{"formula": "Zr3CuO", "sg": "Cmcm", "xc": "r2SCAN", "mean Bader basin volume (Zr) [Å³]": 16.6, "mean Bader basin volume (Cu) [Å³]": 21.7, "mean Bader basin volume (O) [Å³]": 10.6}
{"formula": "Y2MnAlC", "sg": "P4/mmm", "xc": "r2SCAN", "mean Bader basin volume (Y) [Å³]": 16.1, "mean Bader basin volume (Mn) [Å³]": 17.2, "mean Bader basin volume (Al) [Å³]": 32.0, "mean Bader basin volume (C) [Å³]": 15.6}
{"formula": "CsNBr", "sg": "P-3m1", "xc": "r²SCAN+rVV10", "mean Bader basin volume (Cs) [Å³]": 40.0, "mean Bader basin volume (N) [Å³]": 18.8, "mean Bader basin volume (Br) [Å³]": 46.7}
{"formula": "ScIrAl", "sg": "Pnma", "xc": "r2SCAN", "mean Bader basin volume (Sc) [Å³]": 10.7, "mean Bader basin volume (Ir) [Å³]": 33.1, "mean Bader basin volume (Al) [Å³]": 7.3}
{"formula": "Np2Ir3Zn", "sg": "R-3m", "xc": "r2SCAN", "mean Bader basin volume (Np) [Å³]": 18.8, "mean Bader basin volume (Ir) [Å³]": 19.4, "mean Bader basin volume (Zn) [Å³]": 11.5}
{"formula": "Sc2Se", "sg": "P63/mmc", "xc": "r2SCAN", "mean Bader basin volume (Sc) [Å³]": 19.9, "mean Bader basin volume (Se) [Å³]": 27.9}
{"formula": "Y2CoPt3Si4", "sg": "P-4m2", "xc": "r2SCAN", "mean Bader basin volume (Y) [Å³]": 14.7, "mean Bader basin volume (Co) [Å³]": 14.1, "mean Bader basin volume (Pt) [Å³]": 24.9, "mean Bader basin volume (Si) [Å³]": 12.1}
{"formula": "Ba2RhTaO6", "sg": "P63/mmc", "xc": "r2SCAN", "mean Bader basin volume (Ba) [Å³]": 21.6, "mean Bader basin volume (Rh) [Å³]": 11.5, "mean Bader basin volume (Ta) [Å³]": 9.0, "mean Bader basin volume (O) [Å³]": 12.3}
{"formula": "Ba2BSe4", "sg": "P21/m", "xc": "r²SCAN+rVV10", "mean Bader basin volume (Ba) [Å³]": 26.6, "mean Bader basin volume (B) [Å³]": 7.4, "mean Bader basin volume (Se) [Å³]": 32.8}
{"formula": "Ba6Te3SeS2", "sg": "C2/m", "xc": "r²SCAN+rVV10", "mean Bader basin volume (Ba) [Å³]": 29.0, "mean Bader basin volume (Te) [Å³]": 53.4, "mean Bader basin volume (Se) [Å³]": 44.2, "mean Bader basin volume (S) [Å³]": 40.1}
{"formula": "Hf3Ru4Zn", "sg": "P4/mmm", "xc": "r2SCAN", "mean Bader basin volume (Hf) [Å³]": 12.6, "mean Bader basin volume (Ru) [Å³]": 19.5, "mean Bader basin volume (Zn) [Å³]": 11.8}
{"formula": "Na2CaPbBr6", "sg": "R3", "xc": "r²SCAN+rVV10", "mean Bader basin volume (Na) [Å³]": 9.5, "mean Bader basin volume (Ca) [Å³]": 14.0, "mean Bader basin volume (Pb) [Å³]": 25.6, "mean Bader basin volume (Br) [Å³]": 41.9}
{"formula": "TiMnAl2", "sg": "P4/mmm", "xc": "r2SCAN", "mean Bader basin volume (Ti) [Å³]": 11.7, "mean Bader basin volume (Mn) [Å³]": 16.9, "mean Bader basin volume (Al) [Å³]": 16.1}
{"formula": "Ho4GaSbS9", "sg": "Aea2", "xc": "r2SCAN", "mean Bader basin volume (Ho) [Å³]": 15.2, "mean Bader basin volume (Ga) [Å³]": 11.9, "mean Bader basin volume (Sb) [Å³]": 21.5, "mean Bader basin volume (S) [Å³]": 25.7}
{"formula": "Bi2CrO6", "sg": "Aea2", "xc": "r2SCAN", "mean Bader basin volume (Bi) [Å³]": 17.7, "mean Bader basin volume (Cr) [Å³]": 6.7, "mean Bader basin volume (O) [Å³]": 13.7}
{"formula": "C12H8Ag2N8O6", "sg": "C2/c", "xc": "r²SCAN+rVV10", "mean Bader basin volume (Ag) [Å³]": 19.9, "mean Bader basin volume (C) [Å³]": 9.2, "mean Bader basin volume (O) [Å³]": 14.5, "mean Bader basin volume (N) [Å³]": 10.7, "mean Bader basin volume (H) [Å³]": 5.2}